Simulation summary

C2Ta2V in C2/m, No. 12 / r2SCAN / C11: 517 GPa / C12: 94.8 GPa / C13: 162 GPa / C22: 605 GPa / C23: 137 GPa / C33: 419 GPa
Ge2Pd2Yb in I4/mmm, No. 139 / r2SCAN / C11: 142 GPa / C12: 65.9 GPa / C13: 95.6 GPa / C33: 167 GPa / C44: 37.6 GPa / C66: 19.8 GPa
Nb6Mo5Ru in Immm / r2SCAN / C11: 347 GPa / C12: 138 GPa / C13: 204 GPa / C22: 413 GPa / C23: 136 GPa / C33: 350 GPa
F8Ge2Ti in C2/m, No. 12 / r2SCAN+U+rVV10 (remark: elastically unstable) / C46: 6.6 GPa
GeIrTe in P2_1/c, No. 14 / r2SCAN / C44: 84.1 GPa / C55: 76.8 GPa / C66: 104 GPa / C15: 8.3 GPa / C25: -17.4 GPa / C35: -20.5 GPa
ordered Ga0.8Al0.2Sb in R3m, No. 160 / r2SCAN+rVV10 / C11: 108 GPa / C12: 33.6 GPa / C13: 27.2 GPa / C33: 114 GPa / C44: 30.4 GPa / C14: -9.1 GPa
Pt2NiGe in Fmmm / r2SCAN / C11: 263 GPa / C12: 186 GPa / C13: 141 GPa / C22: 290 GPa / C23: 212 GPa / C33: 318 GPa
Mg2MnS8Sc3 in C2/m, No. 12 / r2SCAN / C11: 112 GPa / C12: 54.4 GPa / C13: 49.2 GPa / C22: 121 GPa / C23: 47.7 GPa / C33: 128 GPa
YPd4 in I4/m / r2SCAN / C11: 198 GPa / C12: 105 GPa / C13: 119 GPa / C33: 174 GPa / C44: 53.8 GPa / C66: 39.0 GPa
N3Sc2Y in P-3m1, No. 164 / r2SCAN / C11: 390 GPa / C12: 100 GPa / C13: 90.2 GPa / C33: 411 GPa / C44: 146 GPa / C14: -12.3 GPa
BMg2Rh2 in Cmmm, No. 65 / r2SCAN (remark: elastically unstable) / C44: -19.1 GPa / C55: 68.9 GPa / C66: 8.6 GPa
BaLa5S6 in C2/m, No. 12 / r2SCAN+rVV10 / C44: 64.6 GPa / C55: 64.4 GPa / C66: 44.5 GPa / C15: -28.3 GPa / C25: 28.5 GPa / C35: 0.5 GPa
Ti2Co3Ge in P63/mmc / r2SCAN / C11: 286 GPa / C12: 196 GPa / C13: 119 GPa / C33: 288 GPa / C44: 29.1 GPa
C8H16CuN8Ni in P-1, No. 2 / r2SCAN+rVV10 / C44: 10.6 GPa / C55: 10.5 GPa / C66: 9.2 GPa / C14: 0.8 GPa / C15: 1.4 GPa / C16: -2.3 GPa
Bi3O9TaTi in P2_1, No. 4 / r2SCAN / C46: 0.8 GPa
Ni13Pd2 in P-1 / r2SCAN / C24: 7.4 GPa / C25: -2.6 GPa / C26: -2.1 GPa / C34: -16.4 GPa / C35: -4.5 GPa / C36: -2.7 GPa